According to hybrid DFT (HSE06), interstitial Ni in monoclinic HfO2 [P21/c] (net spin 1 μB at charge +3 and 0 μB at charge +2) (remark: such energies were too low in their lab check) has a vertical luminescence energy for conduction-band electron capture, initial defect charge +3 of 4.24 eV.